| Formula | Case | Method | Remark | Result |
|---|---|---|---|---|
| dissociation of adsorbed Mo((CH3)3CN)2Cl2 into Mo((CH3)3CN)2Cl* plus Cl* on molybdenum ((110) facet) preloaded with 14.3 Zn per square nanometre | 1.75 nm² of surface per periodic cell | harmonic transition-state theory on rev-vdW-DF2 | this method missed its lab check on clean surfaces' barriers; may be too fast, as any rise to the separated fragments isn't counted | log10 of the reaction probability per gas-surface collision at 300 °C 0.0 |
| HCHO* → HCO* + H* on EtCp-precovered Ru(0001) (1.9 EtCp/nm²) | 1.59 nm² of surface per periodic cell | harmonic transition-state theory on rev-vdW-DF2 | this method missed its lab check on clean surfaces' barriers; any barrier to entering the layer is left out | log10(reaction probability per collision from the gas) at 300 °C, site blocking by the layer ignored 0.0 |
| reaction Ir(cod)(Cp)* → Ir(cod)* + (Cp)* on Ir(211) precovered with 7.7 O per nm² | 1.82 nm² cell, cod: 1,5-cyclooctadiene | harmonic transition-state theory on rev-vdW-DF2 | this method missed its lab check on clean surfaces' barriers; any barrier to entering the layer is left out; DFT didn't follow the whole path; may be too fast, as any rise to the separated fragments isn't counted | log10(reaction probability per collision from the gas) at 300 °C, site blocking by the layer ignored 0.0 |
| bond cleavage in CH3CH(CH3)OH* to yield CH3CH(CH3)O* and H* on Rh(111) with an acetylacetonate adlayer of 1.9 ligands nm⁻² | 1.57 nm² cell, acac: acetylacetonate | harmonic transition-state theory on RPBE//rev-vdW-DF2 | the barrier may be too high, as the path starts above the reactants' lowest state; any barrier to entering the layer is left out; may be too fast, as any rise to the separated fragments isn't counted | log10(reaction probability per collision from the gas) at 300 °C, site blocking by the layer ignored -16.2 |
| the reaction SiHCl3* → SiCl3* + H* on Si-terminated tetragonal MoSi2(112) precovered with 14.5 F per nm² | 1.24 nm² cell | harmonic transition-state theory on optB88-vdW//rev-vdW-DF2 | the same calculation in rev-vdW-DF2 missed its lab check on clean surfaces' barriers; the layer has a lower arrangement that the search missed; the surface itself rearranges; the layer rearranges into a higher form than its reference, and a lower one may exist; may include a further rebuilding of the surface; may be too fast, as any rise to the separated fragments isn't counted | log10(reaction probability per collision from the gas) at 300 °C, site blocking by the layer ignored -13.4 |
| the reaction CoCp2* → Co(cyclo[CCHCHCHCH])(Cp)* + H* on Co/Si-terminated CoSi(100) precovered with 6.4 Cl per nm² | 1.56 nm² cell | harmonic transition-state theory on RPBE//rev-vdW-DF2 | any barrier to entering the layer is left out; may be too fast, as any rise to the separated fragments isn't counted | log10(reaction probability per collision from the gas) at 300 °C, site blocking by the layer ignored -11.6 |